First-principles data

V_O + 2 H near the a-HfO2/a-SiO2 interface (in the amorphous SiO2, 5.5 Å away from interface 1) was studied in DFT-r2SCAN (remark: one site in one model; not checked against measurements), where its total binding energy with respect to 2 isolated H atoms (positive = stable), with the charge state held at +1 equals 4.14 eV, its total binding energy with respect to 2 isolated H atoms (positive = stable), with the charge state held at 0 equals 4.47 eV, its binding energy of 2 H relative to free atoms (positive = bound), with the Fermi level at midgap of amorphous HfO2 equals 4.47 eV and its total binding energy with respect to 2 isolated H atoms (positive = stable), Fermi level at the a-HfO2 conduction band edge equals 4.47 eV.
Within HISS, a Si vacancy with added 2 H near the interface of Si4O5N2 on Si(001) (3.4 Å into the Si from interface 1) (remark: one site in one model; a nearby site is lower; a lower state of another sort isn't counted; not checked against measurements) is found to have a total binding energy with respect to 2 isolated H atoms (positive = stable), with the charge state held at +2 of 6.48 eV, a total binding energy with respect to 2 isolated H atoms (positive = stable), with the charge state held at +1 of 6.61 eV, a total binding energy with respect to 2 isolated H atoms (positive = stable), with the charge state held at -1 of 6.61 eV, a total binding energy with respect to 2 isolated H atoms (positive = stable), with the charge state held at -2 of 6.41 eV, a binding energy relative to 2 free H atoms (positive if bound), Fermi level at the VBM of Si of 6.61 eV and an energy released on binding 2 free H atoms, EF = E_CBM of Si of 6.61 eV.